First-principles data

Calculations on a N_O-H_i pair in B1 magnesium oxide (charge +1, spin 1/2, about Cs symmetry, nucleus: O with 6 Mg at 2.10 to 2.12 Å, 2.96 Å from the atom with the most spin, mean of 2 alike) with DD-PBE0 on HSE06 geometries yield an isotropic ¹⁷O HFCC of -0.88 MHz, an anisotropic ¹⁷O hyperfine coupling constant b (A∥ = a + 2b) of -1.93 MHz, an eQV_zz/h at the ¹⁷O nucleus of 0.30 MHz and a site spin magnetisation (Voronoi-cell integration) of 0.009 electrons.
With harmonic transition-state theory on rev-vdW-DF2, we obtain for the reaction Ir(CH2CHCH2)(CO)3* + H* → Ir(CO)3* + CH3CHCH2* on Ir(211) precovered with 5.5 H per nm² (1.82 nm² cell) (remark: this method missed its lab check on clean surfaces' barriers; an adsorbed state may be short-lived; it may split as it lands; only an estimate, as no saddle converged; may be too fast, as any rise to the separated fragments isn't counted) a 200 °C forward rate constant per site at unit coverages, log10(k/s⁻¹) of 6.0, a 300 °C forward rate constant per site at unit coverages, log10(k/s⁻¹) of 7.1 and a 400 °C forward rate constant per site at unit coverages, log10(k/s⁻¹) of 7.9.
Calculations on the reaction (CH3)2NNH2* → CH3N(CH2)NH2* + H* on Ru(0001) precovered with 1.3 PhEt per nm² (1.59 nm² cell, PhEt: ethylbenzene) with r²SCAN+rVV10//rev-vdW-DF2 (remark: the same calculation in rev-vdW-DF2 missed its lab check on clean surfaces' barriers; the clean surface's cell may differ in width) yield a TS energy shift, covered minus clean surface, gas-referenced of 0.59 eV.
With DFT-r2SCAN, we obtain for Rh_Al in niobium trialuminide (I4/mmm, no. 139) (the lowest of the inequivalent sites, rich limits set by the pure elements or spontaneous vacancies, ignoring other compounds) (remark: not checked against measurements) a solution energy of Rh under Nb-rich conditions, relative to bulk Rh of -0.46 eV and a solution energy of Rh under Al-rich conditions, relative to bulk Rh of 0.18 eV.
With HSE06-D3(BJ)//r²SCAN+rVV10, we obtain for the etch step *Al + *NH + HF(g) + HF(g) → *Al-F + *NH-H + HF(g) (HF splitting its H-F bond over Al and NH, with a second HF as the proton's relay) on AlN(10-10) surface with one NH2 on every surface Al atom and one H on every surface N atom (0.93 nm² cell) (remark: not checked against measurements; a higher saddle may lie on the way; other bonds change too; the saddle covers only a later part of the step) an activation energy relative to the start of the reaction path of 0.62 eV, an E_TS (relative to separated reactants) of -1.44 eV and an effective barrier (largest energy rise from an earlier to a later state along the pathway, including desorption) of 1.47 eV.
With HSE06 ΔSCF on r²SCAN geometries, we obtain for an In atom (neighbours O at 2.05, 2.11, 2.14, 2.14, 2.25 and 2.48 Å; nearest metal Ga at 3.11 Å) in amorphous ternary oxide containing indium and gallium in a mole ratio of 1 to 5 (defect-free, quenched sample 6) (remark: not checked against measurements; a learned potential made the glass) a core-electron binding energy shift ΔCEBE of In 3d from the In mean in the defect-free film of 0.06 eV.
With LAK on r²SCAN geometries, we obtain for ZnO (P63mc) with Ge on 2.78% of the Zn sites (1.2×10²¹ cm⁻³) (periodic array of neutral dopants, at the undoped r2SCAN lattice, site symmetry 3m, no spin-orbit coupling) (remark: the same calculation in HSE06 missed its lab check; another form is close in energy, and other methods may prefer it) a computed Δ(E_C − E_V) of the pristine host with the same density n of jellium-compensated electrons of -0.022 eV, a blue shift of the absorption edge of the undoped host at the same electron concentration in jellium of 1.842 eV, an optical effective mass of the undoped host with the same number of electrons added in a jellium background of 0.561 mₑ and a bare free-carrier plasmon energy of the impurity-free host with the same number of added electrons in jellium of 2.41 eV.
With DFT-HSE06, we obtain for Ga on Al's site next to La on Al's site in alpha-Al2O3 (R-3c) (charge -1, spin 1/2, about C1 symmetry, nucleus: O with 2 Al at 1.79 to 1.90 Å, 1 Ga at 2.12 Å and 1 La at 2.13 Å, 2.12 Å from the atom with the most spin) (remark: this charge is never the stable one) a ¹⁷O HFC principal value A_ii (lowest in magnitude) of -33.4 MHz, a principal component of A(¹⁷O) with the second-largest magnitude of -33.4 MHz, a principal component of A(¹⁷O) with the largest absolute value of -54.0 MHz and an A_iso^core(¹⁷O) of 4.88 MHz.
With PBEsol on r²SCAN geometries, we obtain for interstitial B in amorphous Ru50Zr50 (relaxed from the largest voids, mean over sites) (remark: the same calculation in r2SCAN missed its lab check; a learned potential made the glass; single hops understate the barrier to diffusion) an energy barrier of the most facile single hop of 0.75 eV.
With optB86b-vdW on r²SCAN geometries, we obtain for Pd on Re's site in Re (P63/mmc) (remark: not checked against measurements) a Pd defect formation energy (reference: elemental bulk Pd) of 0.08 eV.
Calculations on Se-doped GaAlAs2 (P-4m2, 1.56% of As sites substituted, 3.4×10²⁰ cm⁻³) (ordered alloy, periodic array of neutral dopants, at the undoped r2SCAN lattice, no spin-orbit coupling) with TASK on r²SCAN geometries (remark: the same calculation in HSE06 missed its lab check) yield a computed Δ(E_C − E_V) of the pristine host with the same density n of jellium-compensated electrons of -0.008 eV.
With harmonic transition-state theory on RPBE//rev-vdW-DF2, we obtain for SiH3CH3* ⟶ SiH2CH3* + H* on a 5.1 nm⁻² F-precovered, Si-terminated PtSi(011) surface (b < a < c) (1.58 nm² cell) a log₁₀(k_−1/s⁻¹), reverse step, per site with θ = 1 for each reacting adsorbate, T = 300 °C of 11.1.